DFT results

compound, space group, system, method, remark, formation energy E_f [eV]
double perovskite Sr2InSbO6, -, "neutral antisite In on the Sb sublattice, 40-atom supercell, elemental reference states", PBEsol, -, 4.33
tetragonal TaW4Ir5, P4/mmm, "neutral vacant Ta site, 40-atom supercell, elemental reference states", r²SCAN, doubtful, 3.03